Calculated properties

amorphous In-Ga-Zn oxide (In:Ga:Zn = 4:2:3), O atom (bonded to 2 Ga and 1 Zn; 3.17 Å from the defect) at an O vacancy holding one H (charge -1; as H on metal; the missing O was bonded to 2 In and 2 Zn; nearest metals In at 1.7 Å, In at 2.1 Å, Zn at 2.3 Å, Zn at 2.3 Å and In at 3.2 Å)
functional: r²SCAN
remark: such values missed their lab check; a learned potential made the glass; metals trap two of the electrons, and in HSE06 such forms are almost never as stable as charge +1; the sign means little, as η is near 1
nuclear quadrupole coupling constant C_Q of ¹⁷O: -4.89 MHz
η (EFG): 0.96

4H-SiC, complex formed by As at the Si position and the N interstitial, ground-state structure at each charge state q
functional: DD-r2SCAN
remark: not checked against measurements
defect relaxation volume for q = 0: 11.9 Å3
slope of the defect formation energy versus biaxial strain in the (001) plane (tensile positive) for charge state 0: -435 meV/%
strain sensitivity of the defect formation energy under [100] uniaxial tensile stress, signed minimum over orientations (q = 0): -249 meV/%
strain derivative of the defect formation energy for uniaxial stress along [100] (tensile strain positive), charge state 0, maximum over defect orientations: -56 meV/%

SiH3CH3(ads) → SiH2CH3(ads) + H(ads) on iPr-dad-precovered (0.6 nm⁻²) Co/Si-terminated CoSi(100), 1.56 nm² cell, iPr-dad: 1,4-diisopropyl-1,4-diazabutadiene
functional: RPBE//rev-vdW-DF2
Ea of the reverse step, with the products adsorbed apart as the reference: 0.59 eV
TS energy vs. gas-phase reactant: -0.15 eV

Sn_Ir at the Σ3 (111)[1-10] STGB in CsCl-type IrAl, 1 solute atom per 0.62 nm²
functional: r²SCAN
remark: not checked against measurements; the fracture surfaces are metastable; the host has moments that may be an artifact
change in Griffith work of interfacial separation per solute atom (Rice-Wang, negative if embrittling), solute at the energetically preferred site on either fracture surface: -3.07 eV
work of separation with solute minus that without, per area (solute at the most stable site of either fracture surface): -0.79 J/m2
segregation energy at the free surface for the solute in its preferred site on either fracture surface, zero at a substitutional site in bulk IrAl (negative = segregates): -6.27 eV

the reaction N2H4* → NH2NH* + H* on Rh(211) precovered with 2.8 CH2CHCH2 per nm², 1.07 nm² cell
functional: harmonic transition-state theory on optB88-vdW//rev-vdW-DF2
remark: the same calculation in rev-vdW-DF2 missed its lab check on clean surfaces' barriers; any barrier to entering the layer is left out
log₁₀ of the reaction probability per gas-surface collision at 300 °C, without blocking by the layer: 0.0

(001) face of silicon (2×1 structure, rest of the surface covered with H), band of the antisymmetric Ge-H stretch of GeH3 bonded to Ge (mixed with the antisymmetric Ge-H stretch of GeH3 bonded to Si; 2 modes per cell) at the reacting site after the step Ge2H6(g) → GeH3* + GeH3* (at the two atoms of one dimer (bare Si and bare Ge)), computational cell 2.4 nm² in area
functional: rev-vdW-DF2
remark: not checked against measurements; the product may have lower forms
IR intensity per cell with the field normal to the surface: 14 km/mol

a-InGaO (In:Ga = 2:1), O atom (bonded to 3 In; 2.74 Å from the defect) at an O vacancy holding two H (charge +2; as one H on metal and a hydroxyl; the missing O was bonded to 2 In and 1 Ga; nearest metals Ga at 1.9 Å, In at 2.2 Å, In at 2.2 Å, In at 3.4 Å and In at 3.7 Å)
functional: r²SCAN
remark: such values missed their lab check; a learned potential made the glass
nuclear quadrupole coupling constant C_Q of ¹⁷O: 2.62 MHz
η (EFG): 0.49

OsAl (Pm-3m), Pd at the Al position, element-rich limits at μi = μi(pure element) or where a vacancy formation energy reaches zero, other compounds neglected
functional: PBEsol on r2SCAN geometries
remark: not checked against measurements
defect formation energy of dissolved Pd, Os-rich chemical potentials, bulk Pd reference: 1.25 eV
defect formation energy of dissolved Pd, Al-rich chemical potentials, bulk Pd reference: 1.96 eV

lithium interstitial in amorphous W64B20N16, geometry-optimized from the largest cavities, site average
functional: RPBE on r2SCAN geometries
remark: not checked against measurements; a learned potential made the glass; the glass settled further at some sites
incorporation energy with respect to bulk Li: -0.23 eV

oxygen vacancy in amorphous indium–gallium–zinc oxide (In:Ga:Zn atomic ratio 4:1:1), electron chemical potential at the CBM, 23 sampled sites that can bind excess electrons
functional: DD-PBE0
remark: a learned potential made the glass; not checked against measurements
fraction of sites with stable charge state +2: 52 %
fraction of sites with stable charge state 0: 48 %

monoclinic HfO2, complex formed by F at the O position and Y at the Hf position, charge -1, spin 1/2, on the O site with 3 Hf at a mean 2.08 Å, about C1 symmetry, nucleus: Hf with 7 O at 2.04 to 2.24 Å, 3.53 Å from the atom with the most spin
functional: PBEsol on HSE06 geometries
remark: hardly checked against measurements for such a metal; the orbital term is left out, and may be large; the isotropic part lacks core polarization
¹⁷⁷Hf isotropic hyperfine parameter a_iso: 11.5 MHz
axial part (A∥ − A_iso)/2 of the ¹⁷⁷Hf hyperfine tensor: -0.37 MHz

reaction Zr(cyclo[C(CH3)CHCCHCH])* → Zr* + cyclo[C(CH3)CHCCHCH]* on Al-terminated D023-ZrAl3(110)
functional: optB88-vdW//rev-vdW-DF2
remark: the same calculation in rev-vdW-DF2 missed its lab check
intrinsic activation energy of the surface step, from the adsorbed reactant: 2.30 eV

zinc-blende GaAs (F-43m), interstitial As, net spin 0 μB at charge +1 and 1 μB at charge 0, in a metastable form at charge 0
functional: r²SCAN
remark: such values missed their lab check
E(q = +1, Req of q = 0) − E(q = +1, Req of q = +1): 0.70 eV

pristine Cu(111) slab, band of the C-H stretch of CH bonded to two C and Ru (5 modes per cell) at the reacting site after the step RuCp2 → Ru(C5H5)* + C5H5*, computational cell 0.9 nm² in area
functional: PBEsol
remark: not checked against measurements; the product may have lower forms
IR intensity per cell with the field normal to the surface: 1.6 km/mol

aqueous protolytic equilibrium [Hf(C2H5NO2)(OH)2(H2O)3]²⁺ ⇄ [Hf(C2H4NO2)(OH)2(H2O)3]⁺ + H⁺, ligand, in any protonation state: glycinate
functional: LC-ωPBE-D3(BJ)/SMD//B3LYP-D4 with no outer waters and a literature proton hydration energy
remark: the same calculation in ωB97M-V/SMD missed its lab check; the method's mean absolute error on like measurements is 4.1 log units
dissociation constant (pKa, 25 °C): 1.7

a single Cu adatom at a close-packed step of Ni(100)
functional: r2SCAN+rVV10
remark: this method missed its lab check on barriers
migration barrier on the upper terrace, by hopping: 0.581 eV
diffusion barrier for hopping along the lower step edge: 0.403 eV
barrier for adatom descent by rolling over the step edge, from the upper-edge site: 1.019 eV
ESB for a descending hop (descent transition state relative to terrace transition state): 0.482 eV
Eex for descent of the step (from the upper edge): 1.036 eV
ΔEES for the exchange mechanism, ETS(descent) − ETS(terrace): 0.500 eV

a-InGaZnO4 (6.9 OH/nm²), surface Ga atom (bonded to 3 O, and to N of the adsorbate; 1.1 Å below the adsorbate-free surface's top heavy atom) beside the adsorbed product of the step O-Hf(NEtMe)3* + H2O → O-Hf(NEtMe)2(OH)* + HNEtMe (earlier: Hf(NEtMe)4 binds at O-H and loses NEtMe as HNEtMe), at a coverage of 0.86/nm²
functional: r2SCAN ΔSCF on r2SCAN+rVV10 geometries
remark: its lab check passed, but had no case like this; one small patch, and a learned potential made the glass; the surface is metastable, as it has a lower form; its calibration, in a metal, may not carry over; the product may have lower forms
EB(Ga 2p3/2) (adsorbate-free surface E_vac = 0, calibrated to one experimental line): 1121.91 eV

amorphous indium gallium zinc oxide with an atomic ratio of In:Ga:Zn = 1:3:2, O atom (bonded to 2 In and 1 Ga; 3.62 Å from the defect) at interstitial H (charge +1; as a hydroxyl; nearest metals Ga at 2.3 Å, Zn at 2.4 Å, Zn at 2.4 Å, Ga at 2.7 Å and Zn at 2.7 Å)
functional: r²SCAN
remark: such values missed their lab check; a learned potential made the glass
nuclear quadrupole coupling constant C_Q of ¹⁷O: 3.80 MHz
η (EFG): 0.37

β-Si3N4 (P63/m), Al on Si's site next to C on Si's site, net spin 2 μB at charge +1 and 1 μB at charge 0
functional: HSE06
remark: the same atoms are lower as another defect
transition level ε(0/1+) measured from the VBM: 0.14 eV
transition level ε(0/1+) measured down from the CBM: 5.63 eV

reaction 3/2 ZrSi2(s) + Si2Cl6(g) → 5 Si(s) + 3/2 ZrCl4(g)
functional: rev-vdW-DF2
remark: this method missed its lab check, putting depositions too far uphill
ΔEel for the reaction: -1.03 eV
Gibbs free energy of reaction at 200 °C and 1 bar partial pressure of each gas: -1.48 eV
Gibbs free energy of reaction at 300 °C and 1 bar partial pressure of each gas: -1.57 eV
Gibbs free energy of reaction at 400 °C and 1 bar partial pressure of each gas: -1.66 eV

rutile GeO2 (P42/mnm), Cu on Ge's site, charge 0, spin 3/2, about Cs symmetry, nucleus: O with 2 Ge at 1.84 to 1.86 Å and 1 Cu at 1.90 Å, 1.9 Å from the atom with the most spin
functional: HSE06
local p-channel spin population (PAW-sphere projection): 0.150 electrons

Be-substituted rocksalt CaO (4 Be_Ca per 16-f.u. cell), single SQS, zero stress, space group P1, pseudocubic axes with a ≤ b ≤ c
functional: r2SCAN+rVV10
remark: not checked against measurements
a: 4.673 Å
cell parameter along the b axis: 4.719 Å
lattice parameter c: 4.750 Å
Vf.u.: 26.08 Å3
greatest deviation of any interaxial angle from 90°: 4.5 degrees

amorphous indium gallium zinc oxide with an atomic ratio of In:Ga:Zn = 10:1:1, nearest metal to an H on metal at an O vacancy holding one H (charge +1)
functional: HSE06 on r2SCAN geometries
remark: such values missed their lab check; a learned potential made the glass; some sites aren't minima in HSE06
⁷¹Ga QCC magnitude (C_Q), avg. of 6 sites where the metal is Ga: 12.8 MHz
smallest magnitude of the ⁷¹Ga quadrupole coupling constant C_Q over 6 sites where the metal is Ga: 7.1 MHz
largest magnitude of the ⁷¹Ga quadrupole coupling constant C_Q over 6 sites where the metal is Ga: 19.3 MHz
1σ spread of the ⁷¹Ga NQCC (C_Q, absolute value) across 6 Ga-occupied sites: 5.2 MHz

perovskite-type BaTiO3/CaTiO3 superlattice with (111) interfaces, period of 2 and 2 cation planes, no applied stress, R3, pseudocubic lattice vectors with a ≤ b ≤ c
functional: r2SCAN+rVV10
remark: not checked against measurements; the cell is polar, so this may be a frozen ferroelectric's response
ionic polarization P_ion (nominal charges): 25.1 μC/cm2